Compound & Symmetry & Case & Method & Remark & Lowest resonant phonon-scattering frequency, sharp or broad, from the scattering phase shifts [THz] \\
\hline
4H-SiC & P63mc & Zn on C's site, 4H polytype, hexagonal (h) C site, charge -1, 1 unpaired electron & r²SCAN + T-matrix & not checked against measurements; the defect's scattering is probably a little low; a charged defect's resonance can depend on the cell's size; leaves out scattering by the defect's spin or reorientation; rough, as its electronic state depends on the k-points & 4.0 \\